Simulation summary

The reaction BCl3 → BCl2* + Cl* (dissociative adsorption) on clean α-quartz SiO₂(0001) terminated with Si–O–Si bridges (1.44 nm² cell) was studied in HSE06-D3(BJ)//r²SCAN+rVV10 with a CCSD(T) cluster correction (remark: r2SCAN+rVV10 missed its lab check on barriers; may be largely strain), where its activation energy Ea measured from the adsorbed state equals 3.55 eV, its transition state energy ETS referenced to the non-interacting reactants equals 3.15 eV, its Ea (reverse) equals 0.44 eV and its overall kinetic barrier (largest E_later − E_earlier over all pairs of states) equals 3.55 eV.

Within HSE06-D3(BJ)//r²SCAN+rVV10 with a CCSD(T) cluster correction, the reaction N-SiH3* + NH2 → N-SiH2* + NH3 (hydrogen abstraction by a radical; following N-H* + SiH3(NiPr2) → N-SiH3* + HNiPr2; the grafted Si is bonded to one NH of the surface) on β-Si₃N₄(0001) with NH₂ at 6.0 × 10¹⁴ cm⁻² and NH at 6.0 × 10¹⁴ cm⁻² (1.50 nm² cell) (remark: not checked against measurements) is found to have an activation energy Ea measured from the adsorbed state of 0.13 eV, a transition state energy ETS referenced to the non-interacting reactants of 0.05 eV, an Ea,rev (from adsorbed products) of 1.04 eV and an overall barrier height including desorption, max(Ej − Ei) over all states i and later states j of 0.16 eV.